Crystal	Case	Functional	Remark	Result
4H-SiC(0001), with one OH on each top Si atom	ordered monolayer of the silanetriol C11H26O3Si (O-H* + R-Si(OH)3 → O-Si(OH)2R* + H2O, R = undecyl), 4.88 molecules per nm², 2 per cell	r²SCAN+rVV10 on rev-vdW-DF2 geometries	not checked against measurements; on the hexagonally stacked one of this polytype's two terraces; the silanes aren't cross-linked	reaction energy per molecule relative to the uncoated surface and gas-phase molecules (negative = favorable) -0.72 eV
bare (111)-oriented platinum surface	ordered monolayer of the alkyne C20H38 (R-C≡CH → RCC* + ½ H2, R = octadecyl), 5 molecules per nm², 1 per cell	BEEF-vdW on rev-vdW-DF2 geometries	not checked against measurements	reaction energy per molecule relative to the uncoated surface and gas-phase molecules (negative = favorable) -1.57 eV; work function of the unfunctionalized surface 5.92 eV